Computed values

hexagonal YAlO3 (P63/mmc) | DFT (PBE) | computed smallest direct gap: 4.081 eV
orthorhombic MgZn5O6 (C222, orthorhombic), uniaxial strain ε = +1.5% along [001] | r2SCAN+rVV10 | computed smallest direct gap: 1.487 eV
trigonal HfSiC2 (P3m1, trigonal) | HSE06@PBE | computed smallest direct gap: 2.013 eV
trigonal InGaAlAs3 (P3m1, trigonal) | GW (G0W0@PBE) | computed smallest direct gap: 0.606 eV
tetragonal AlTaO4 (aluminum orthotantalate) (P-4m2, tetragonal) | DFT (PBE) | computed smallest direct gap: 3.062 eV
trigonal AlSbO4 (aluminium antimonate) (P3121, trigonal), under an applied pressure of 6 GPa | RPBE | computed smallest direct gap: 2.733 eV
tetragonal AlVO4 (aluminium orthovanadate) (I-4m2, tetragonal), under biaxial strain of +1% in the (100) plane, other dimensions fixed | PBE0 | computed smallest direct gap: 2.503 eV
orthorhombic SnO2 (tin(IV) oxide) (C2221, orthorhombic) | DFT (PBE) | computed smallest direct gap: 2.247 eV [expt.: SnO2 (P42/mnm): band gap 3.7 eV (n-type)]